Calculated properties

MgO [Fm-3m], Na on Mg's site, charge 0, spin 1/2, about Cs symmetry, nucleus: O with 5 Mg at 2.02 to 2.12 Å and 1 Na at 2.21 Å, 3.09 Å from the atom with the most spin, mean of 2 alike by r2SCAN on HSE06 geometries (remark: HSE06, which gave the structure, may spread the hole too far; its structure isn't quite that of the measured centre; in a test radical the isotropic part was over 25% off the all-electron value) → isotropic ¹⁷O hyperfine coupling a -4.10 MHz, axial ¹⁷O hyperfine coupling b (A∥ = a + 2b) -6.56 MHz
N2O(ad) on an Ir(111) slab preloaded with 1.9 C5H4Et groups per nm², lateral cell area: 1.61 nm² by rev-vdW-DF2 → shortest bond from adsorbate N to surface Ir 2.01 Å, shortest bond from adsorbate O to surface Ir 2.06 Å, N-N bond length within the adsorbate 1.22 Å, N-O bond length within the adsorbate 1.37 Å
H-terminated Si0.5Ge0.5(100)-(2×1) (one H per dimer atom), C atom (in C4H10AlO; bonded to H, O and 2 C) of the adsorbed product of the step Si-H* + AlMe2(OiPr) → Si-AlMe(OiPr)* + CH4, surface coverage 0.82 nm⁻² by PBEsol ΔSCF on r2SCAN+rVV10 geometries (remark: its lab check passed, but had no case like this; one random arrangement of the alloy; the product may have lower forms) → core-level C 1s binding energy (from the vacuum level of the adsorbate-free surface, calibrated to one measured line) 290.85 eV
amorphous In-Ga oxide (In:Ga = 1:2), O atom (bonded to 1 In and 2 Ga at 1.87 to 2.11 Å), defect-free, quenched sample 7 by r2SCAN with semicore states (remark: such values missed their lab check; a learned potential made the glass) → quadrupole coupling C_Q of ¹⁷O 5.18 MHz
hydroxylated hexagonal La2O3(0001) at a coverage of 10.0 OH per nm², band of the bend of OH bonded to three La (mixed with the bend of OH bonded to Hf and La; the 2nd highest in wavenumber of 4 such; one mode per cell) at the reacting site after the step O-H* + O-HfCl3* → (O)2HfCl2* + HCl (earlier: HfCl4 binds at O-H and loses Cl as HCl), A_cell = 1.2 nm² by PBEsol (remark: not checked against measurements; one of several forms of this termination; the product may have lower forms) → infrared intensity (per cell, field normal to the surface) 2.4 km/mol
amorphous In-Ga-Zn oxide (In:Ga:Zn = 1:2:1), O atom (bonded to 1 In and 2 Ga at 1.82 to 2.32 Å), defect-free, quenched sample 7 by r2SCAN with semicore states (remark: such values missed their lab check; a learned potential made the glass) → quadrupole coupling C_Q of ¹⁷O 5.77 MHz
HZO [No. 7], point defect C_O, 2Hf+2Zr-coordinated O site (mean 2.19 Å), net spin polarization 1 μB in the +5 charge state and 0 μB in the +4 charge state by r2SCAN (remark: it has rearranged away from the named sites; one charge is never the lowest (negative U); an unsure charge correction; a lower structure may be missing; this method missed its lab check) → transition level above valence band (+5/+4) 1.02 eV, transition level below conduction band (+5/+4) 3.45 eV
Al/Co-terminated CoAl(110) precovered with 6.6 CO per nm², with a further CO adsorbed, lateral cell area: 0.91 nm² by rev-vdW-DF2 → shortest bond from adsorbate C to surface Co 1.75 Å, C-O bond length within the adsorbate 1.16 Å
a 2-atom Nb cluster on TiN(111), with a full layer of NH in the places of the next N, unreacted with the surface by RPBE (remark: the same calculation in r2SCAN+rVV10 missed its lab check; rests on an intact structure that is metastable against reacting with the surface; an idealized termination) → energy of the heaped or upright form less the flat-lying form 2.25 eV
reaction Al(C2H5)3* → Al(C2H5)2* + C2H5* on Al-terminated θ-CuAl2(001) precovered with 2.2 Me-amd per nm², 1.83 nm² cell, Me-amd: N,N'-dimethylacetamidinate by harmonic transition-state theory on RPBE//rev-vdW-DF2 (remark: the layer has a lower arrangement that the search missed; the barrier may be too high, as the path starts above the reactants' lowest state; the saddle has no imaginary mode on a rigid slab; the layer rearranges into a higher form than its reference, and a lower one may exist; may be too fast, as any rise to the separated fragments isn't counted) → log10 of the reaction probability per collision from the gas (300 °C, if the layer doesn't block it) -28.4
wurtzite gallium(III) nitride, Ge_Ga-Li_Ga, total magnetic moment 2 μB for q = +1 and 1 μB for q = 0 by HISS (remark: such values missed their lab check) → relaxation energy (charge +1, from the geometry of charge 0) 0.80 eV, Huang Rhys factor (charge +1, from the geometry of charge 0) 19, effective phonon energy (charge +1, along the +1/0 configuration coordinate) 37 meV, relaxation energy (charge 0, from the geometry of charge +1) 0.93 eV, Huang Rhys factor (charge 0, from the geometry of charge +1) 19, effective phonon energy (charge 0, along the +1/0 configuration coordinate) 46 meV
Ga2O3 (amorphous), O atom (bonded to 4 Ga at 1.92 to 2.24 Å), undefected host, quenched structure no. 5 by r2SCAN with semicore states (remark: such values missed their lab check; a learned potential made the glass; the sign means little, as η is near 1) → quadrupole coupling C_Q of ¹⁷O 2.65 MHz